DFT results

Compound, Space group, System, Theory, Remark, Result
Cu-for-Pd substitution in suspended single-layer penta-PdSe2, -, -, r2SCAN+rVV10 with spin–orbit coupling, such values missed their lab check, (+/0) level relative to the valence band maximum 0.12 eV; (+/0) level's depth below the conduction band minimum 1.49 eV; absolute (+1/0) transition level (vacuum level = 0) -5.49 eV; (0/-) level relative to the valence band maximum 1.67 eV; (0/-) level's depth below the conduction band minimum -0.07 eV; absolute (0/-1) transition level (vacuum level = 0) -3.93 eV
monoclinic zirconium oxide, -, "Ca on the Zr site (Ca_Zr), total magnetic moment 0 μB for q = 0 and 1 μB for q = -1", DD-r2SCAN, one charge is never the lowest (negative U), (0/-) level relative to the valence band maximum 1.82 eV; (0/-) level's depth below the conduction band minimum 4.19 eV
B3 aluminium antimonide, -, B at an interstitial site (B_i), r2SCAN+rVV10 with HSE06 band edges, "a lower state may be missing; the guest may have taken a host atom's site; spin-orbit coupling matters here, and is left out; a charge may not be stable", (+/0) level relative to the valence band maximum 0.83 eV; (+/0) level's depth below the conduction band minimum 0.92 eV
vanadium on Mo's site beside O on S's site in free-standing monolayer 2H-MoS2, -, -, r2SCAN+rVV10 with spin–orbit coupling, such values missed their lab check, (+/0) level relative to the valence band maximum -0.26 eV; (+/0) level's depth below the conduction band minimum 1.99 eV; absolute (+1/0) transition level (vacuum level = 0) -6.38 eV; (0/-) level relative to the valence band maximum 0.67 eV; (0/-) level's depth below the conduction band minimum 1.06 eV; absolute (0/-1) transition level (vacuum level = 0) -5.45 eV
zinc blende carborundum, -, In on the C site (In_C), r2SCAN with HSE06 band edges, an unsure finite-size correction; this method missed its lab check, (3+/2+) level relative to the valence band maximum 0.56 eV; (3+/2+) level's depth below the conduction band minimum 1.67 eV
β-gallia, "C2/m, #12", "vacancy–vacancy complex (V_O–V_O), first O site 3-coordinate by Ga, mean 1.87 Å, second O site 3-coordinate by Ga, mean 1.87 Å, spin-only moments 1 μB (charge +1) and 0 μB (charge 0), charge +1 in a higher-lying local minimum", HSE, one charge is never the lowest (negative U), (+/0) level relative to the valence band maximum 1.92 eV; (+/0) level's depth below the conduction band minimum 2.29 eV
C, Fd-3m, "Ga on C's site, in its lowest form at each charge", HSE, -, (0/-) level relative to the valence band maximum 1.01 eV; pressure derivative of the (0/-1) level position above the valence-band maximum 1 meV/GPa; d[EC − ε(0/-1)]/dP 5 meV/GPa
ferroelectric LN, -, W on the Nb site (W_Nb), DD-RSH-CAM, "spin-orbit coupling matters here, and is left out; less sure for a partly filled d or f shell; the carriers may be the host's own; a charge may not be stable", (-/2-) level relative to the valence band maximum 5.73 eV; (-/2-) level's depth below the conduction band minimum 0.56 eV
beta-trisilicon tetranitride, -, "Mg on the Si site (Mg_Si), total magnetic moment 1 μB for q = -1 and 0 μB for q = -2", DD-r2SCAN, -, (-/2-) level relative to the valence band maximum 2.00 eV; (-/2-) level's depth below the conduction band minimum 4.95 eV
m-hafnium dioxide, -, "Re on the Hf site (Re_Hf), most stable configuration of each charge state", r²SCAN, not checked against measurements, (0/-) level relative to the valence band maximum 3.93 eV; pressure derivative of the (0/-1) level position above the valence-band maximum 15 meV/GPa; d[EC − ε(0/-1)]/dP -10 meV/GPa
ordered Ga0.125Al0.875N, "Cm, #8", "La on the Ga site (La_Ga), chemically ordered alloy", HSE, less sure for a partly filled d or f shell; the host's gap may be too narrow, (+/0) level relative to the valence band maximum 0.62 eV; (+/0) level's depth below the conduction band minimum 4.61 eV
ordered Hf0.5Zr0.5O2, "P-1, #2", "C on the O site (C_O), ordered alloy, Wyckoff position 2i with 1 Hf, 2 Zr and 1 O neighbors at an average distance of 2.20 Å", HSE, a charge may not be stable; the host's gap may be too narrow, (3+/2+) level relative to the valence band maximum 3.03 eV; (3+/2+) level's depth below the conduction band minimum 2.42 eV; (2+/+) level relative to the valence band maximum 3.04 eV; (2+/+) level's depth below the conduction band minimum 2.41 eV; (+/0) level relative to the valence band maximum 3.13 eV; (+/0) level's depth below the conduction band minimum 2.32 eV
In atom inserted into amorphous SiBCN containing 8% H, -, averaged over the lowest-energy site in each cell, r2SCAN+rVV10 on r2SCAN geometries, "not checked against measurements; the glass is a bond-switching model; the guest binds to a flaw of the glass in some cells; a charge between them is left out, as it didn't stay on the guest", (3+/+) level relative to the valence band maximum 0.25 eV
Bi-site Cl in free-standing BiOCl single layer, -, -, rev-vdW-DF2, one charge is never the lowest in HSE06 (negative U); such values missed their lab check, (2+/+) level relative to the valence band maximum 0.11 eV; (2+/+) level's depth below the conduction band minimum 2.64 eV; absolute (+2/+1) transition level (vacuum level = 0) -7.55 eV; (+/0) level relative to the valence band maximum 0.08 eV; (+/0) level's depth below the conduction band minimum 2.67 eV; absolute (+1/0) transition level (vacuum level = 0) -7.58 eV
zinc blende indium(III) phosphide, -, "Ga on the P site (Ga_P), total magnetic moment 2 μB for q = +2 and 3 μB for q = +1", DD-r2SCAN, one charge is never the lowest (negative U); the same atoms are lower as another defect; the spin is unsure, (2+/+) level relative to the valence band maximum 0.00 eV; (2+/+) level's depth below the conduction band minimum 1.47 eV
N_O in amorphous In-Zn oxide (In:Zn = 2:1), -, "at an O site with original bond lengths of 2.09, 2.22 and 2.25 Å (In–O) and 2.47 Å (Zn–O)", r²SCAN, "a learned potential made the glass; not checked against measurements, and a related check on crystals missed; one site in one model; includes a lasting rearrangement of the glass", (+/-) level relative to the valence band maximum 1.04 eV
zinc blende Si0.5Ge0.5, -, "Hg on the Si site (Hg_Si), atomically ordered alloy, net magnetization 2 μB/cell (q = 0), 1 μB/cell (q = -1)", HSE, the spin is unsure, (0/-) level relative to the valence band maximum 0.33 eV; (0/-) level's depth below the conduction band minimum 0.76 eV
Al substituting for Hf in free-standing monolayer 1T-HfS2, -, -, dielectric-dependent range-separated hybrid r2SCAN, such values missed their lab check, (+/-) level relative to the valence band maximum 0.79 eV; (+/-) level's depth below the conduction band minimum 2.27 eV; absolute (+1/-1) transition level (vacuum level = 0) -6.71 eV
cubic boron nitride, -, Mo on the B site (Mo_B), r2SCAN with HSE06 band edges, less sure for a partly filled d or f shell; an unsure finite-size correction; the host's gap may be too narrow, (2+/+) level relative to the valence band maximum 0.82 eV; (2+/+) level's depth below the conduction band minimum 4.97 eV
ceria (cerium(IV) oxide), -, F on the O site (F_O), DD-RSH-CAM, r2SCAN misplaces the host's 4f levels; this method missed its lab check, (+/0) level relative to the valence band maximum 3.42 eV; (+/0) level's depth below the conduction band minimum 1.71 eV
substitutional P on the Se site of freestanding single-layer Janus WSSe (2H phase), -, -, dielectric-dependent range-separated hybrid r2SCAN, such values missed their lab check, (0/-) level relative to the valence band maximum 0.87 eV; (0/-) level's depth below the conduction band minimum 1.89 eV; absolute (0/-1) transition level (vacuum level = 0) -5.24 eV
alpha-Al2O3, R-3c, interstitial P, DD-RSH-CAM, a lower state may be missing; not converged with the cell's size; the host's gap may be too wide; this method missed its lab check, (4+/3+) level relative to the valence band maximum 3.28 eV; (4+/3+) level's depth below the conduction band minimum 6.70 eV; (3+/+) level relative to the valence band maximum 6.02 eV; (3+/+) level's depth below the conduction band minimum 3.96 eV; (+/-) level relative to the valence band maximum 6.95 eV; (+/-) level's depth below the conduction band minimum 3.03 eV
Sn vacancy in free-standing puckered monolayer SnS, -, -, rev-vdW-DF2, one charge is never the lowest in HSE06 (negative U); such values missed their lab check, (0/-) level relative to the valence band maximum 0.47 eV; (0/-) level's depth below the conduction band minimum 1.04 eV; absolute (0/-1) transition level (vacuum level = 0) -4.32 eV; (-/2-) level relative to the valence band maximum 0.74 eV; (-/2-) level's depth below the conduction band minimum 0.76 eV; absolute (-1/-2) transition level (vacuum level = 0) -4.05 eV
hexagonal lanthanum(III) oxide, -, Nb on the La site (Nb_La), G₀W₀@r2SCAN + r2SCAN relaxation energies, less sure for a partly filled d or f shell; r2SCAN misplaces the host's 4f levels; the host's gap may be too narrow; not converged with the cell's size; not checked against measurements, (2+/+) level relative to the valence band maximum 3.95 eV; (-/2-) level relative to the valence band maximum 4.97 eV
wurtzite aluminium nitride, "P63mc, #186", "Ni on the Al site (Ni_Al), total magnetic moment 3 μB for q = 0 and 2 μB for q = -1", HSE, -, (0/-) level relative to the valence band maximum 2.21 eV; (0/-) level's depth below the conduction band minimum 3.38 eV
bixbyite indium sesquioxide, -, "Cr on the In site (Cr_In), In site with 6 O ligands, mean bond length 2.18 Å, net spin moment 2 μB when the charge is +1 and 3 μB when it is 0, metastable geometry at charge +1", HSE, -, (+/0) level relative to the valence band maximum 1.00 eV; (+/0) level's depth below the conduction band minimum 1.60 eV
As2Se3 (arsenic(III) selenide), "C2/m, #12", "Sn on the As site (Sn_As), 4i Wyckoff site, 6 Se neighbours, mean distance 2.68 Å", HSE, this method missed its lab check, (+/-) level relative to the valence band maximum 0.83 eV; (+/-) level's depth below the conduction band minimum 0.19 eV
free-standing 1T-HfSe2 ML with OH in place of one Se atom, -, -, dielectric-dependent range-separated hybrid r2SCAN, such values missed their lab check, (+/-) level relative to the valence band maximum 1.39 eV; (+/-) level's depth below the conduction band minimum 0.67 eV; absolute (+1/-1) transition level (vacuum level = 0) -5.10 eV
C-type yttrium(III) oxide, -, "Si on the Y site (Si_Y), most stable configuration of each charge state", DD-r2SCAN, not checked against measurements, (+/-) level relative to the valence band maximum 5.51 eV; pressure derivative of the (+1/-1) level position above the valence-band maximum 37 meV/GPa; d[EC − ε(+1/-1)]/dP -8 meV/GPa
wurtzite beryllia, -, P on the O site (P_O), DD-RSH-CAM, an unsure finite-size correction; the host's gap may be too wide; this method missed its lab check, (5+/3+) level relative to the valence band maximum 3.90 eV; (5+/3+) level's depth below the conduction band minimum 7.77 eV
wurtzite GaN, P63mc, "Sb on Ga's site, net spin 0 μB at charge +2 and 1 μB at charge +1", HISS, this method missed its lab check, (2+/+) level relative to the valence band maximum 3.18 eV; (2+/+) level's depth below the conduction band minimum 0.88 eV
ferroelectric LiTaO3, R3c, interstitial Mo, DD-RSH-CAM, a lower state may be missing; less sure for a partly filled d or f shell; the guest may have taken a host atom's site; this method missed its lab check, (5+/4+) level relative to the valence band maximum 3.21 eV; (5+/4+) level's depth below the conduction band minimum 3.41 eV; (4+/3+) level relative to the valence band maximum 3.61 eV; (4+/3+) level's depth below the conduction band minimum 3.01 eV; (3+/2+) level relative to the valence band maximum 5.16 eV; (3+/2+) level's depth below the conduction band minimum 1.46 eV